Simulation summary

Compound & Symmetry & Case & Theory & Remark & Result & experiment \\
\hline
Cs2SiSe4 & P-1, triclinic & point defect Al_Si, 1/4 substitution & AM05 & doubtful: it includes the strain energy of another functional's geometry & substitution energy 0.35 eV & - \\
NbWTe4 & P-6m2, hexagonal & neutral point defect V_Te (next to 3 Nb), 24-atom supercell, elemental reference states & PBEsol & doubtful: it includes the strain energy of another functional's geometry & formation energy 2.03 eV & - \\
Si2GeC & P-4m2, tetragonal & - & PBE & - & volume 15.4 Å³ per atom & - \\
ordered GaP0.5As0.25Sb0.25(010) & Cm, monoclinic & 4.0 Å slab & HSE06@PBE & - & calculated smallest direct gap 2.390 eV & - \\
cubic diamond (C) & - & (111)-oriented surface, H-terminated 4.1 Å slab & PBEsol & - & calculated smallest direct gap 3.086 eV & bulk C (diamond, Fd-3m): smallest direct gap = 7.4 eV (298 K) \\
ordered Hf0.25Ti0.75O2 & Immm, orthorhombic & - & HSE06 & - & calculated widest gap near the Fermi level 3.467 eV; calculated gap between filled and empty levels 3.467 eV & - \\
Ni2GaAs & Pmn21, orthorhombic & - & PBE & - & volume 13.8 Å³ per atom & - \\
GaP & - & - & HSE06@PBE & - & calculated band gap 2.23 eV & band gap = 2.26 eV (zinc blende, indirect) \\
Pt2SSe3 & P2/m & - & rev-vdW-DF2 & doubtful: it includes the strain energy of another functional's geometry & formation energy -0.39 eV per atom & - \\
4H-SiC & P63mc, hexagonal & point defect B_C (site 2 of 2), 1/16 substitution & LDA & doubtful: it includes the strain energy of another functional's geometry & substitution energy 2.12 eV & - \\
C14 TaCo2 & - & - & PBEsol & - & density of states within about 0.4 eV of the Fermi level 1.400 states/eV per atom & - \\
Cu3Au-type NiPt3 & - & - & AM05 & - & net magnetic moment 0.24 μB per atom & - \\
Bi2Sb2S3Te3 & - & Mg substituting for Bi in a sheet, 1 in 4 & PBEsol & - & lattice constant a 3.963 Å; lattice constant b 7.160 Å; height between the outermost atoms 7.247 Å; mean distance from the doped site to its 6 nearest neighbours 2.821 Å; change in area per atom -2.826 % & - \\
TiMo6 & P-1, triclinic & neutral point defect V_Mo (next to 8 Mo), 28-atom supercell & PBEsol & - & density of states within about 0.4 eV of the Fermi level 0.757 states/eV per atom & - \\
PtSn4(001) & Ccce, orthorhombic & 12.8 Å slab & PBEsol & - & surface energy 0.80 J/m² & - \\
GeSiAs2O(010) & Cc, monoclinic & 6.3 Å slab & PBEsol & - & ionization potential 5.11 eV & - \\
HfPtSi2 & Pmn21, orthorhombic & neutral point defect Hf_Pt, 32-atom supercell, elemental reference states & PBEsol & - & formation energy 1.06 eV & - \\
MnNbC2 & P63/mmc & - & PBEsol & - & density of states within about 0.2 eV of the Fermi level 0.416 states/eV per atom; shear modulus (Hill average) 170.7 GPa; Young's modulus (Hill average) 436.0 GPa; elastic constant C11 453.0 GPa; elastic constant C12 230.2 GPa; elastic constant C13 223.4 GPa & - \\
FeSb3 & Im-3, cubic & point defect Ni_Fe, 1/8 substitution & PBEsol & - & lattice constant a 9.038 Å; mean distance from the doped site to its 6 nearest neighbours 2.544 Å; change in volume per atom -0.147 % & - \\
rhombohedral Al4C3(11-20) & - & 6.7 Å slab & PBEsol & - & electron affinity 3.39 eV & - \\
ordered TiSi0.875Ge0.125 & P2/m, monoclinic & neutral point defect Ge_Si (site 2 of 5), 32-atom supercell, elemental reference states & PET-OMAD-S (machine-learned potential) & doubtful & formation energy 0.20 eV & - \\
α-GeTe & R3m & neutral Te-on-Ge antisite, under +1.6% of biaxial strain in the (0001) plane, 32-atom cell & PBEsol & doubtful & net spin moment of the cell 0.205 μB; largest spin moment on one atom 0.033 μB & - \\
MnBi & P63/mmc & - & LDA & - & lattice constant a 4.157 Å; lattice constant c 5.544 Å; density 10.56 g/cm³; mean distance to the nearest neighbour 2.772 Å; shortest distance between two atoms 2.772 Å & a = 4.27, c = 6.15 Å (NiAs type); MnBi (hexagonal, P63/mmc): density = 8.8 g/cm³ \\
MnCoAl2(110) & P4/mmm, tetragonal & 4.0 Å slab & PBEsol & - & surface energy 2.29 J/m² & - \\
SrLaCuO4(100) & I4mm, tetragonal & 7.6 Å slab & LDA & - & mean distance to the nearest neighbour 2.055 Å; distance between the film's outermost nuclei 6.254 Å; shortest distance between two atoms 1.844 Å & - \\
PbGeS2 & - & two-dimensional (2D) nanosheet & HSE06 & - & calculated band gap 2.00 eV & - \\
Ca2TiRuO6 & P4/mmm, tetragonal & - & RPBE+U & - & density of states within about 0.4 eV of the Fermi level 0.330 states/eV per atom & - \\
SnBiSbSe4 & R3m & neutral Sb vacancy, 28-atom cell & LDA & - & calculated widest gap near the Fermi level 0.202 eV; calculated gap between filled and empty levels 0.000 eV & - \\
In2SiGeO7 & Cm, monoclinic & - & PBEsol & - & bulk modulus 133 GPa & - \\
β-LiPb(110) & - & 5.0 Å slab & PET-OMat-S (machine-learned potential) & - & surface energy 0.37 J/m² & - \\
Nb2SC & Imm2, orthorhombic & - & PBE & without LO-TO splitting & highest zone-center phonon frequency 535 cm⁻¹ & - \\
TlIn3S4 & I-42m & - & PET-OMat-S (machine-learned potential) & - & formation energy -0.30 eV per atom & - \\